Computed values

[PBEsol+D3(BJ)] Li2CuGaF6 (lithium copper gallium fluoride) (C2/m, monoclinic) (remark: without LO-TO splitting): highest zone-center phonon = 581 cm⁻¹
[r2SCAN] intermetallic HfFeIrAl (F-43m, cubic), lattice parameters set to HfFeIrIn values (remark: doubtful: the run may have ended in a false, metastable or unconverged electronic or spin state): lowest optical phonon at the zone centre (negative if imaginary) = -79.18 cm⁻¹